Q: What does harmonic transition-state theory on optB88-vdW//rev-vdW-DF2 give for the H-elimination step cyclo[C(CH<sub>2</sub>CH<sub>3</sub>)CH<sub>2</sub>CH<sub>2</sub>CH<sub>2</sub>CH<sub>2</sub>CH]* → cyclo[C(CH<sub>2</sub>CH<sub>3</sub>)CH<sub>2</sub>CH<sub>2</sub>CH<sub>2</sub>CHCH]* + H* on an Ru(0001) slab (remark: the same calculation in rev-vdW-DF2 missed its lab check on barriers)?
A: The log10 of the forward rate constant in s⁻¹ at 200 °C is 12.1, the log10 of the forward rate constant in s⁻¹ at 300 °C is 12.3, the log10 of the forward rate constant in s⁻¹ at 400 °C is 12.4, the 300 °C reverse rate constant per site at unit coverages, log10(k/s⁻¹) is 6.7 and the log10 of the reactive sticking probability at 300 °C is 0.0.

Q: What does harmonic transition-state theory on rev-vdW-DF2 give for the reaction Mo(N(CH3)2)4* → Mo(CH3NCH2)(N(CH3)2)3* + H* on Mo(110) precovered with 4.6 NH per nm² (1.75 nm² of surface per periodic cell) (remark: this method missed its lab check on clean surfaces' barriers; may be too fast, as any rise to the separated fragments isn't counted)?
A: The log10 of the forward rate constant in s⁻¹ at 200 °C is 10.4, the log10 of the forward rate constant in s⁻¹ at 300 °C is 10.8, the log10 of the forward rate constant in s⁻¹ at 400 °C is 11.2 and the decadic logarithm of the reactive sticking coefficient at 300 °C in the absence of blocking by the layer is 0.0.

Task: estimate the harmonic transition-state theory on r2SCAN+rVV10//rev-vdW-DF2 result for the reaction cyclo[C(CH3)(O)CHCHCHCH]* → CH3C(O)CHCHCHCH* on Rh(111) (remark: the same calculation in rev-vdW-DF2 missed its lab check on barriers; the slab's lower magnetic state isn't used).
Answer: log10 of the forward rate constant in s⁻¹ at 200 °C 6.4, log10 of the forward rate constant in s⁻¹ at 300 °C 7.7, log10 of the forward rate constant in s⁻¹ at 400 °C 8.5 and log10 of the reverse rate constant in s⁻¹ at 300 °C 2.1